First-principles data

LDA predicts that a W dopant on a Nb site (WNb) (3-fold site) in Ba5LiNb4O15 (space group R-3m) (substituted fraction x = 1/4) (remark: doubtful: it includes the strain energy of another functional's geometry) has a substitution energy of 1.4 eV.
PET-MAD-S 1.6+D3(BJ) (machine-learned potential) gives Cs3H3K2NaP3 (space group R3) a cell volume per atom of 28 Å³/atom.
r2SCAN+D3(BJ) predicts that a two-dimensional (2D) nanosheet of NbPdTe2 (space group P21/c) (2 ML) has an electronic density of states near the Fermi level (within about 0.2 eV) of 0.421 states/eV per atom.
HSE06 gives the (110) facet of Ir4MgSc5 (space group P4/mmm) (8.9 Å slab) a calculated band gap of 0.0 eV.
r2SCAN gives the (010) facet of Sn5SrTe6 (space group C2/m) (6.7 Å slab) a mean NN distance of 3.109 angstrom, a film thickness measured between the outermost atomic centers of 4.489 angstrom and a shortest interatomic distance of 3.083 angstrom.
r2SCAN gives the (10-10) facet of Al3CoTa2 (space group P63/mmc) (4.4 Å slab) (remark: doubtful) an electron work function of 4.2 eV.
LDA predicts that a Pb dopant on a Mn site (PbMn) in L12 MnNi3 (substituted fraction x = 1/8) (remark: doubtful: it includes the strain energy of another functional's geometry) has a substitution energy of 0.8 eV.
r2SCAN+rVV10+SOC predicts that Al substituting for Sn in Cu10Sn3 (space group P63/m) (1 in 6) (remark: doubtful) has an electronic density of states near the Fermi level (within about 0.4 eV) of 0.213 states/eV per atom.
PET-OMAD-S (machine-learned potential) predicts that a Nb dopant on a Mo site (NbMo) (site 1 of 2) in Mo2Se8TaW (space group Cm) (substituted fraction x = 1/4) (remark: doubtful: it includes the strain energy of another functional's geometry) has a substitution energy of -0.7 eV.
HSE06 predicts that the (10-10) facet of GaNiTa (space group P-62m) (5.4 Å slab) has a calculated band gap of 0.0 eV.
PBEsol predicts that a (010)-oriented film of Ag6La5Sr (~8 Å slab cut parallel to the {110} planes of the cubic parent structure) has an electron work function of 3.0 eV.
LDA predicts that neutral antisite Y on the Ru sublattice (YRu) in PdRuSi2Y (space group I-4m2) (25 atoms/cell) has an electronic density of states near the Fermi level (within about 0.4 eV) of 0.389 states/eV per atom.
r2SCAN predicts that Hg3MgSe2Te2 (space group Pmm2) has a unit-cell edge length a of 4.506 angstrom, a unit-cell edge length b of 4.512 angstrom and a unit-cell parameter c of 12.49 angstrom.
PBEsol+DMFT predicts that the (010) facet of CrFe2Rh3 (space group Cmmm) (5.6 Å slab) has a calculated band gap of 0.0 eV.
PBEsol gives AlCu2IrSc4 (space group R-3m) a C33 of 202.9 GPa, a C44 of 43.58 GPa, a Poisson's ratio from the Hill-averaged bulk and shear moduli of 0.307, a vL (polycrystal) of 5.169 km/s, a polycrystalline shear wave velocity of 2.726 km/s and a ΘD (elastic) of 352.1 K.
vdW-DF predicts that a Pb dopant on a Sr site (PbSr) (10-fold site) in O3RuSr (space group C2221) (substituted fraction x = 1/8) has an electronic density of states near the Fermi level (within about 0.4 eV) of 0.605 states/eV per atom.